DFT results

At the ωB97X-D3(BJ) level, the gas-phase protolysis PtF6 + HBr → PtBrF5 + HF shows a Pt-Br bond length in the first product (bond formed by the reaction) of 2.44 Å, a Pt-Br Mayer BO (bond formed, product 1) of 0.63, a Hirshfeld charge of Pt in the first product of 0.84 e, a new H–F bond length in the second product of 0.93 Å and a MBO(H–F) for the new bond in the second product of 0.97.